## amorphous 1:4:1 indium-gallium-zinc oxide, O atom (bonded to 2 Ga and 1 Zn; 3.33 Å from the defect) at interstitial H (charge -1; as H on metal; nearest metals Zn at 1.8 Å, In at 1.9 Å, Ga at 2.9 Å, Zn at 2.9 Å and In at 3.1 Å)
r²SCAN results
remark: such values missed their lab check; a learned potential made the glass; usually not the lowest form at this charge
quadrupole coupling C_Q of ¹⁷O: 4.79 MHz
field-gradient asymmetry η: 0.70

## amorphous gallium zinc oxide with an atomic Ga:Zn ratio of 2:1, O atom (bonded to 3 Ga at 1.82 to 2.03 Å), defect-free, melt-quenched sample 7
LAK on r²SCAN geometries results
remark: such values missed their lab check; a learned potential made the glass
quadrupole coupling C_Q of ¹⁷O: 4.63 MHz

## amorphous 2:3:1 indium-gallium-zinc oxide, O atom (bonded to 3 Ga at 1.86 to 1.99 Å), defect-free, melt-quenched sample 4
LAK on r²SCAN geometries results
remark: such values missed their lab check; a learned potential made the glass
quadrupole coupling C_Q of ¹⁷O: 3.57 MHz

## amorphous In-Ga-Zn oxide (In:Ga:Zn = 1:2:1), O atom (bonded to 1 In, 1 Ga and 2 Zn at 1.81 to 2.24 Å), defect-free, quenched sample 5
r²SCAN with semicore states results
remark: such values missed their lab check; a learned potential made the glass
quadrupole coupling C_Q of ¹⁷O: 2.01 MHz

## amorphous indium gallium oxide with an atomic In:Ga ratio of 2:1, O atom (bonded to 3 In and 1 Ga at 2.07 to 2.30 Å), defect-free, melt-quenched sample 5
r²SCAN with semicore states results
remark: such values missed their lab check; a learned potential made the glass
quadrupole coupling C_Q of ¹⁷O: 2.72 MHz

## amorphous In-Ga-Zn oxide (In:Ga:Zn = 1:3:2), O atom (bonded to 1 Ga and 3 Zn; 3.55 Å from the defect) at interstitial H (charge +1; as a hydroxyl; nearest metals Zn at 2.3 Å, Ga at 2.3 Å, Zn at 2.8 Å, Ga at 2.9 Å and Ga at 3.0 Å)
HSE06 on r²SCAN geometries results
remark: such values missed their lab check; a learned potential made the glass; includes a lasting rearrangement of the glass
quadrupole coupling C_Q of ¹⁷O: 2.82 MHz

## amorphous In-Ga oxide (In:Ga = 3:1), O atom (bonded to 2 In and 2 Ga; 3.46 Å from the defect) at interstitial H (charge -1; as a hydroxyl; nearest metals Ga at 2.7 Å, Ga at 2.7 Å, In at 2.8 Å, In at 2.8 Å and Ga at 3.2 Å)
r²SCAN results
remark: such values missed their lab check; a learned potential made the glass; metals trap two of the electrons, and in HSE06 such forms are almost never as stable as charge +1; includes a lasting rearrangement of the glass
quadrupole coupling C_Q of ¹⁷O: -3.05 MHz
field-gradient asymmetry η: 0.67

## amorphous 3:1:1 indium-gallium-zinc oxide, O atom (bonded to 3 In and 1 Zn at 1.93 to 2.22 Å), defect-free, melt-quenched sample 5
r²SCAN with semicore states results
remark: such values missed their lab check; a learned potential made the glass
quadrupole coupling C_Q of ¹⁷O: -2.09 MHz

## amorphous indium zinc oxide with an atomic In:Zn ratio of 2:1, O atom (bonded to 3 In at 2.10 to 2.18 Å), defect-free, melt-quenched sample 8
r²SCAN with semicore states results
remark: such values missed their lab check; a learned potential made the glass
quadrupole coupling C_Q of ¹⁷O: 4.34 MHz

## amorphous indium gallium oxide with an atomic In:Ga ratio of 1:5, O atom (bonded to 2 In and 1 Ga; 2.67 Å from the defect) at an O vacancy holding two H (charge 0; as two H on metals; the missing O was bonded to 1 In and 2 Ga; nearest metals Ga at 1.6 Å, Ga at 2.1 Å, In at 2.4 Å, Ga at 3.2 Å and Ga at 3.6 Å)
HSE06 on r²SCAN geometries results
remark: such values missed their lab check; a learned potential made the glass
quadrupole coupling C_Q of ¹⁷O: 6.07 MHz

## amorphous 1:3:6 indium-gallium-zinc oxide, O atom (bonded to 1 In and 3 Zn; 2.95 Å from the defect) at interstitial H (charge -1; as a hydroxyl; nearest metals Zn at 2.6 Å, Zn at 2.6 Å, Zn at 2.6 Å, Ga at 2.6 Å and Zn at 2.8 Å)
HSE06 on r²SCAN geometries results
remark: such values missed their lab check; a learned potential made the glass; it may ionize in a larger cell; metals trap two of the electrons, and in HSE06 such forms are almost never as stable as charge +1; includes a lasting rearrangement of the glass
quadrupole coupling C_Q of ¹⁷O: 2.36 MHz

## amorphous 3:1:2 indium-gallium-zinc oxide, O atom (bonded to 2 In, 1 Ga and 1 Zn; 2.77 Å from the defect) at an O vacancy with one H 4.0 Å away (charge -1; as H on metal; the missing O was bonded to 2 In and 2 Zn; the metals nearest to the vacant site are In at 1.3 Å, In at 1.7 Å, In at 2.8 Å, Zn at 3.8 Å and Ga at 3.8 Å)
r²SCAN results
remark: such values missed their lab check; a learned potential made the glass; metals trap two of the electrons, and in HSE06 such forms are almost never as stable as charge +1
quadrupole coupling C_Q of ¹⁷O: 1.43 MHz
field-gradient asymmetry η: 0.51

## amorphous In-Ga-Zn oxide (In:Ga:Zn = 1:1:4), O atom (bonded to 2 In and 2 Zn at 1.99 to 2.40 Å), defect-free, quenched sample 6
r²SCAN with semicore states results
remark: such values missed their lab check; a learned potential made the glass
quadrupole coupling C_Q of ¹⁷O: -2.42 MHz

## amorphous In-Zn oxide (In:Zn = 1:2), O atom (bonded to 2 In and 2 Zn at 2.07 to 2.24 Å), defect-free, quenched sample 3
r²SCAN with semicore states results
remark: such values missed their lab check; a learned potential made the glass
quadrupole coupling C_Q of ¹⁷O: -1.81 MHz

## amorphous indium gallium oxide with an atomic In:Ga ratio of 1:2, O atom (bonded to 3 Ga; 3.24 Å from the defect) at an O vacancy with one H 3.6 Å away (charge -1; as H on metal; the missing O was bonded to 1 In and 2 Ga; the metals nearest to the vacant site are In at 1.5 Å, Ga at 1.7 Å, In at 2.5 Å, Ga at 3.0 Å and Ga at 3.3 Å)
LAK on r²SCAN geometries results
remark: such values missed their lab check; a learned potential made the glass; metals trap two of the electrons, and in HSE06 such forms are almost never as stable as charge +1
quadrupole coupling C_Q of ¹⁷O: 5.79 MHz

## In₂O₃ in the amorphous phase, O atom (bonded to 4 In; 2.30 Å from the defect) at an O vacancy (charge +2; the missing O was bonded to 4 In; nearest metals In at 2.1 Å, In at 2.1 Å, In at 2.6 Å, In at 3.0 Å and In at 3.5 Å)
LAK on r²SCAN geometries results
remark: such values missed their lab check; a learned potential made the glass
quadrupole coupling C_Q of ¹⁷O: 2.87 MHz

## amorphous gallium zinc oxide with an atomic Ga:Zn ratio of 1:1, O atom (bonded to 1 Ga and 2 Zn at 1.84 to 1.99 Å), defect-free, melt-quenched sample 7
r²SCAN with semicore states results
remark: such values missed their lab check; a learned potential made the glass
quadrupole coupling C_Q of ¹⁷O: 4.43 MHz

## amorphous 10:1:1 indium-gallium-zinc oxide, O atom (bonded to 4 In at 2.17 to 2.40 Å), defect-free, melt-quenched sample 7
LAK on r²SCAN geometries results
remark: such values missed their lab check; a learned potential made the glass
quadrupole coupling C_Q of ¹⁷O: 1.59 MHz

## amorphous 3:2:1 indium-gallium-zinc oxide, O atom (bonded to 2 Ga and 2 Zn at 1.84 to 2.18 Å), defect-free, melt-quenched sample 7
LAK on r²SCAN geometries results
remark: such values missed their lab check; a learned potential made the glass
quadrupole coupling C_Q of ¹⁷O: 2.99 MHz

## amorphous gallium zinc oxide with an atomic Ga:Zn ratio of 5:1, O atom (bonded to 2 Ga and 1 Zn; 3.73 Å from the defect) at an O vacancy (charge 0; the missing O was bonded to 3 Ga; nearest metals Ga at 1.5 Å, Ga at 1.6 Å, Ga at 2.1 Å, Ga at 3.6 Å and Ga at 3.7 Å)
HSE06 on r²SCAN geometries results
remark: such values missed their lab check; a learned potential made the glass
quadrupole coupling C_Q of ¹⁷O: 5.06 MHz

## amorphous 2:1:2 indium-gallium-zinc oxide, O atom (bonded to 1 Ga and 2 Zn; 1.93 Å from the defect) at an O vacancy (charge +2; the missing O was bonded to 1 In and 3 Zn; nearest metals Zn at 1.9 Å, Zn at 2.4 Å, Zn at 2.4 Å, In at 2.6 Å and Zn at 3.1 Å)
r²SCAN results
remark: such values missed their lab check; a learned potential made the glass
quadrupole coupling C_Q of ¹⁷O: 4.17 MHz
field-gradient asymmetry η: 0.23

## amorphous 2:1:3 indium-gallium-zinc oxide, O atom (bonded to 3 In and 1 Ga; 3.24 Å from the defect) at interstitial H (charge +1; as a hydroxyl; nearest metals Zn at 2.6 Å, Ga at 2.8 Å, In at 2.8 Å, In at 2.8 Å and Ga at 2.9 Å)
r²SCAN results
remark: such values missed their lab check; a learned potential made the glass; includes a lasting rearrangement of the glass
quadrupole coupling C_Q of ¹⁷O: 3.17 MHz
field-gradient asymmetry η: 0.38

## amorphous In-Ga-Zn oxide (In:Ga:Zn = 4:1:1), O atom (bonded to 2 In and 1 Zn; 2.61 Å from the defect) at interstitial H (charge -1; as H on metal; nearest metals Zn at 1.7 Å, In at 1.9 Å, In at 3.1 Å, Zn at 3.2 Å and In at 3.2 Å)
LAK on r²SCAN geometries results
remark: such values missed their lab check; a learned potential made the glass; usually not the lowest form at this charge
quadrupole coupling C_Q of ¹⁷O: 5.55 MHz

## amorphous 1:1:2 indium-gallium-zinc oxide, O atom (bonded to 1 Ga and 2 Zn; 3.96 Å from the defect) at an O vacancy holding one H (charge -1; as H on metal; the missing O was bonded to 1 In, 1 Ga and 2 Zn; nearest metals In at 1.7 Å, Zn at 2.1 Å, Zn at 2.2 Å, Ga at 2.6 Å and Ga at 3.5 Å)
HSE06 on r²SCAN geometries results
remark: such values missed their lab check; a learned potential made the glass; metals trap two of the electrons, and in HSE06 such forms are almost never as stable as charge +1
quadrupole coupling C_Q of ¹⁷O: 5.34 MHz